An In atom (neighbours O at 2.08, 2.12, 2.12, 2.17 and 2.33 Å; nearest metal In at 3.18 Å; 2.23 Å from the defect) at an O vacancy with one H 3.7 Å away (charge 0; as H on metal; the missing O was bonded to 3 Ga; the metals nearest to the vacant site are Ga at 1.7 Å, In at 2.2 Å, In at 2.3 Å, In at 3.0 Å and Ga at 3.4 Å) in amorphous In-Ga mixed oxide with a molar In-to-Ga ratio of 1:2 was studied in LAK on r2SCAN geometries (remark: not checked against measurements; a learned potential made the glass; the isotropic part lacks core polarization; this form is never the stable one in HSE06), where its isotropic part of the ¹¹⁵In hyperfine tensor equals 289 MHz, its ¹¹⁵In hyperfine coupling tensor principal component (smallest in magnitude) equals 267 MHz, its second-strongest principal hyperfine coupling to the indium-115 nucleus equals 270 MHz and its principal ¹¹⁵In hyperfine coupling constant of greatest magnitude equals 331 MHz.